Simulation summary

| Compound | System | Method | E_vac − E_VBM [eV] | measured |
|---|---|---|---|---|
| B1 magnesium monoxide | (001) surface, slab thickness = 8.4 Å | PBEsol | 5.28 | MgO (Fm-3m): ionisation energy = 9.1 eV (UPS) |